formula; case; method; remark; energy relative to 0.5 perovskite SrTiO3 + 0.5 perovskite SrHfO3 [meV per formula unit]
SrTiO3/SrHfO3 superlattice (perovskite structure, (111) orientation); alternating layers 1 and 1 cation planes thick, mechanically free; GGA-PBEsol; not checked against measurements; 64.7